DFT results

compound  case  functional  remark  position of the slab's highest occupied electronic level after the step and loss of any gaseous product (vacuum level set to zero) [eV]  position of the slab's lowest empty electronic level after the step and loss of any gaseous product (vacuum level set to zero) [eV]
SiO2 (amorphous) with 2.1 × 10¹⁴ OSiMe3/cm² and 2.1 × 10¹⁴ OH/cm²  etch step (*O)3Si(OSi(CH3)3) + HF(g) → (*O)3SiF + Si(CH3)3(OH)(g) (HF replacing OSi(CH3)3), at the silicon atom originally bound to oxygen at 1.59, 1.61, 1.65 and 1.65 Å, with the 1.59 Å bond being cleaved, 1.45 nm² slab model  r2SCAN+rVV10  one patch of a glass that a learned potential made; one site of one small amorphous model; the product has a lower form  -7.21  -1.59